freestanding (100)-oriented Hf0.5Zr0.5O2 thin film 6 cation layers thick, cut from the ferroelectric orthorhombic Pca2_1 phase, polar axis c, Hf and Zr in alternate planes, 1×2 cell, bare, doped with 1 Mg for Hf and 1 O vacancy per 51 Å² cell, dopants in the second cation layer at the face with the lower vacuum level before doping
functional: PBEsol on r2SCAN+rVV10 geometries
remark: not checked against measurements
Mg dopant solution energy vs. rock-salt MgO taken in and monoclinic HfO2 expelled: 0.690 eV per Mg
change in vacuum level difference upon doping (initially higher-E_vac face minus initially lower-E_vac face): -0.21 eV